According to PBEsol, AlBa2NbO6 (Fm-3m, no. 225) (at 6 GPa) (remark: without LO-TO splitting) has a top zone-centre optical mode of 794 cm^-1.
At the Stillinger-Weber (force field) level, ordered CdSe0.8Te0.2 (R3m, no. 160) (remark: without LO-TO splitting) shows a top zone-centre optical mode of 254 cm^-1.
According to r2SCAN, TiNiAg (I4mm) (remark: without LO-TO splitting) has a top zone-centre optical mode of 266 cm^-1.
According to MACE-MPA-0 (machine-learned potential), Cu7Co (Fm-3m) (on the lattice of Rh7Co) (remark: without LO-TO splitting) has a top zone-centre optical mode of 161 cm^-1.
According to PBEsol, B6GaIn2 (R-3m, no. 166) (remark: without LO-TO splitting) has a top zone-centre optical mode of 771 cm^-1.
At the r2SCAN level, Ag2SnTe4Zn (I-4, no. 82) (+1.5% biaxial strain in the (001) plane) (remark: without LO-TO splitting) shows a top zone-centre optical mode of 176 cm^-1.
At the r2SCAN level, CsAcTeSe (R3m) (-0.5% uniaxial strain along [11-20]) (remark: without LO-TO splitting) shows a top zone-centre optical mode of 132 cm^-1.
At the HSE06 level, EuGa3La2 (P4/mmm, no. 123) (remark: without LO-TO splitting) shows a top zone-centre optical mode of 123 cm^-1.